Calculated properties

Y substituting for Zr in HfO4Zr (space group Pc, No. 7) (polar orthorhombic phase, Hf and Zr in alternate (001) planes, charge +1, spin 1, about C1 symmetry, nucleus: Y with 8 O at 2.14 to 3.04 Å, part of the defect, 2.38 Å from the atom with the most spin) was studied in PBEsol on HSE06 geometries (remark: a lower, rearranged state exists; the isotropic part lacks core polarization), where its ⁸⁹Y isotropic hyperfine coupling constant equals 1.53 MHz and its axial component b of the ⁸⁹Y hyperfine tensor (where A∥ = a + 2b) equals -0.23 MHz.

an O interstitial near the Al2SiO5/GaN(0001) interface (0.0 Å into the amorphous Al2SiO5 from interface 2, the N face, (000-1), of GaN against Al2SiO5, bonded to 1 Al + 3 Ga at charge +2, bonded to 1 Ga + 2 Si at charge -2, Fermi level at the VBM of GaN, against O2 molecules) was studied in r²SCAN (remark: one site in one model; includes a wider rearrangement of the stack; the defect moves or rebonds away from this site; its depth differs with its charge; not checked against measurements), where its formation energy for a defect charge of +2 equals -2.16 eV.

Sn on Hf's site next to W on Hf's site in monoclinic HfO2 (space group P21/c) (in its lowest form at each charge) was studied in HSE06 (remark: the supercell may bias an open shell's anisotropy; not checked against measurements), where its change in defect formation energy at -1.5% volumetric strain under hydrostatic deformation, charge state 0 equals -51 meV, its change in defect formation energy at +1.5% volumetric strain under hydrostatic deformation, charge state 0 equals 55 meV, its ΔE_form (-2% biaxial strain, (001) plane, q = 0) equals -174 meV, its ΔE_form (+2% biaxial strain, (001) plane, q = 0) equals 115 meV, its ΔE^f (q = 0, σ ∥ [100], ε = -1%) equals -8 meV and its ΔE^f (q = 0, σ ∥ [100], ε = +1%) equals 10 meV.

Within RPBE, Sn6/Ir(111) (lowest form found, unreacted with the surface) (remark: the same calculation in r2SCAN+rVV10 missed its lab check; a larger cell may hold a lower, longer shape) is found to have a per-atom dissociation energy of the supported cluster into isolated adatoms of -0.03 eV, a detachment energy of one atom to an isolated adatom of -0.13 eV, a per-atom atomization energy of the supported cluster, to free atoms and the bare surface of 4.04 eV, an energy required to break up into separate 4- and 2-atom clusters on the surface of -0.24 eV and an energy required to break up into separate 3- and 3-atom clusters on the surface of -0.32 eV.